| compound | theory | remark | Φm,vac (separated metal slab) [eV] | unrelaxed W_sep [J/m2] |
|---|---|---|---|---|
| crystalline MgMo on amorphous ZrO2 | DFT-r2SCAN | a learned potential made the glass | 3.655 | 2.658 |